Calculated properties

compound, space group, functional, shear modulus [GPa], Young's modulus [GPa]
CmNi, Cmcm, DFT-r2SCAN, 23, 62
IrP2 (iridium diphosphide), P2_1/c, r2SCAN+rVV10, 145, 356
La2 O7 W2, I4_1/a, r2SCAN+U, 78, 206
Mn5 Pt2 S12, I4_1/amd, DFT-r2SCAN, 26, 68